Calculated properties

CuIn₂PSe₂ (#119) | PBEsol | shear modulus (Hill average) 25.21 GPa | Young's modulus (Hill average) 66.87 GPa | elastic constant C11 106.1 GPa | elastic constant C12 34.10 GPa | elastic constant C13 53.39 GPa | elastic constant C33 83.45 GPa
Yb₃Si₅ (#157), substitutional Sn impurity at the Si site (3-fold site), 1 of 15 replaced | PBEsol | substitution energy 0.90 eV
ordered Mg₀.₂₅Hg₀.₇₅Te (#160), (112̄0) slab, 9.2 Å thick film | PET-OMAD-S (machine-learned potential) | surface energy 0.20 J/m2
KLi₂AsBr₆ (#148) | PET-OMAD-S (machine-learned potential) | formation energy -1.26 eV/atom
Mg₆Pt₅Ag (#10) | PET-OMAD-S (machine-learned potential) | formation energy -0.72 eV/atom
CaGeTe₂ (#6), substitutional B impurity at the Ge site, 1 of 8 replaced | PBEsol | net spin moment of the cell 0.937 μB | largest spin moment on one atom 0.261 μB
Rb2PtBr2I4 (I4/mmm), S substituting for Br, 1 in 8 | HSE06 (remark: doubtful: the cell's symmetry or starting geometry may have kept it from a lower structure) | calculated widest gap near the Fermi level 1.243 eV | calculated gap between filled and empty levels 1.243 eV
Ca₅Ir₃O₁₂ (#189), substitutional Fe impurity at the Ir site, 1 of 6 replaced | PBEsol (remark: doubtful: the cells may be in different spin or electronic states, so their differences needn't come from the stated change) | substitution energy -1.03 eV